Formula	Symmetry	Method	Np atomic magnetic moment μ(Np) [μ_B]
NpBaK2F8	I-4m2	r2SCAN+U	2.66